CoSi₂(111) without adsorbates, its outer trilayer consisting of one Co plane between two Si planes, surface Si atom (bonded to 3 Co and 2 Si, and to O of the adsorbate; level with the adsorbate-free surface's top heavy atom) beside intact adsorbed N2O, 0.91 nm⁻² coverage by r2SCAN+rVV10 (remark: at best metastable, as a reacted form is lower) => shortest Si–Co bond 2.22 Å, longest Si–Co bond 2.34 Å, bonded Si–Si distance 2.58 Å, r(Si_surf–O_ads) 1.75 Å